| crystal | system | functional | remark | result |
|---|---|---|---|---|
| SiO$_2$ (amorphous, OH surface density 4.1/nm²) | etch step (*O)2SiF2 + MeOH(g) → (*O)SiF2(OCH3) + *OH (MeOH breaking the Si-O back bond; once the site has reacted with 1 HF), Si center, neighbors before reaction F (1.57 Å), F (1.58 Å), O (1.59 Å) and O (1.61 Å), scission of the 1.61 Å bond, 1.45 nm² cell | HSE06-D3(BJ)//r2SCAN+rVV10 with a ωB97M-V cluster correction | r2SCAN+rVV10 missed its lab check on barriers; a higher saddle may lie on the way; one patch of a glass that a learned potential made; one site of one small amorphous model; the surface is metastable, as it has a lower form | activation energy E$_a$ with respect to the adsorbed reactant state 1.64 eV; transition-state energy relative to the separated reactants 0.80 eV; ΔE‡_rev 1.17 eV |
| Si(100)-(2×1), with one Br on each dimer atom | etch step (*Si)2(*SiBr)SiBr + H(g) → Si-H-Si, with the radical bridging the two atoms whose bond has parted (H• breaking the Si-Si back bond), 1.18 nm² cell | r2SCAN+rVV10 | this method missed its lab check on barriers; semilocal DFT tends to lower or remove radicals' barriers; the saddle covers only a later part of the step | E$_a$ from the initial state of the path 0.19 eV; transition-state energy relative to the separated reactants -0.54 eV |